Computed values

[RPBE on rescaled r2SCAN geometries] scandium trialuminide (Pm-3m, #221), free-standing 0.94 nm thick (111) film, number of atomic layers: 4, T: 300 K, transport axis: [1-21] (remark: not checked against measurements): conductivity normalised by its bulk value at the same constant τ = 0.371
[r²SCAN] W (Im-3m), free-standing 0.46 nm thick (111) film, 5 atomic layers, 300 K, current along [1-21] (remark: not checked against measurements; very sensitive to the Fermi level): conductivity normalised by its bulk value at the same constant τ = 0.159